Simulation summary

When rhombohedral S (at 2 GPa) is calculated with HSE06+D3, the calculated smallest direct gap is 3.165 eV. We ran WC on the cesium lutetium oxide CsLuO2 (P63/mmc) and found that its mean electron mass is 0.44 m_e. When Be2SSe (P-4m2) (+2% biaxial strain in the (100) plane) is calculated with DFT-PBEsol, the energy relative to the unstrained cell is 6.976 meV/atom and the mean in-plane stress, positive in tension is 3.748 GPa. We ran DFT-r2SCAN on Ti5AlMo3Ni3 intermetallic (Cmm2) and found that its density of states within about 0.4 eV of the Fermi level is 0.844 states/eV per atom and its highest zone-centre vibration of the computed cell is 322.7 cm⁻¹. We ran DFT (LDA) on MnFe3 intermetallic (Pm-3m) (remark: doubtful) and found that its lowest optical phonon at the zone centre (negative if imaginary) is 194.9 cm⁻¹. We ran PBEsol+SOC on the strontium copper germanide Sr2Cu3Ge (R-3m) and found that its calculated band gap is 0.0 eV. We ran DFT-PBEsol on MgZn5S3Se3 (P3m1) (remark: without LO-TO splitting) and found that its top optical phonon is 360 cm-1. When the magnesium cadmium platinum oxide MgCdPtO4 (Imma) is calculated with DFT-r2SCAN, the mean electronic relative permittivity is 5.017 and the long-wavelength refractive index (mean over directions) is 2.240. When anti-CdCl2-type Y2C (+1.6% biaxial strain in the (0001) plane) is calculated with PET-OMAD-S (machine-learned potential), the energy relative to the unstrained cell is 5.469 meV/atom and the mean in-plane stress, positive in tension is 2.414 GPa. When MgYZn4 intermetallic (Immm) is calculated with DFT-r2SCAN, the energy of formation is -0.3 eV/atom. We ran DFT-HSE06 on the potassium calcium magnesium arsenide K2CaMgAs2 (P-4m2) (remark: doubtful) and found that its hole mass (harmonic mean over directions) is 1.621 m_e. When ScAsS4 (P-1) is calculated with rVV10, the energy of formation is -0.9 eV/atom. When the cadmium zinc sulfide CdZnS2 (Pmn21) is calculated with DFT-r2SCAN, the density is 4.505 g/cm³, the mean distance to the nearest neighbour is 2.383 Å, the lattice constant a is 3.955 Å, the lattice constant b is 6.983 Å, the lattice constant c is 6.458 Å and the mean distance from the S site to its 4 nearest neighbours is 2.443 Å. When BaCdPt2In intermetallic (F222) is calculated with HSEsol, the bulk modulus is 87 GPa. When Li3H2F (P-3m1) is calculated with vdW-DF-cx (remark: without LO-TO splitting), the top optical phonon is 1104 cm-1. We ran SG4 on Ag2HgPbTe4 (I-42m) and found that its volume is 34 Å³/atom.